According to LAK on r²SCAN geometries, a Ga atom (bonded to 4 O; 2.80 Å from the defect) at interstitial H (charge +1; as a hydroxyl; nearest metals Zn at 2.4 Å, Zn at 2.6 Å, Ga at 2.6 Å, In at 2.8 Å and Ga at 2.8 Å) in amorphous In-Ga-Zn oxide (In:Ga:Zn = 1:1:2) (remark: such values missed their lab check; a learned potential made the glass) has a gallium-71 quadrupolar coupling C_Q of 9.3 MHz.
At the HSE06 on r²SCAN geometries level, a Ga atom (bonded to 4 O; 3.60 Å from the defect) at interstitial H (charge -1; as H on metal; nearest metals Ga at 1.6 Å, Zn at 2.7 Å, Ga at 3.1 Å, Ga at 3.2 Å and Zn at 3.3 Å) in amorphous In-Ga-Zn oxide (In:Ga:Zn = 1:4:1) (remark: such values missed their lab check; a learned potential made the glass; usually not the lowest form at this charge; the sign means little, as η is near 1) shows a gallium-71 quadrupolar coupling C_Q of 13.3 MHz.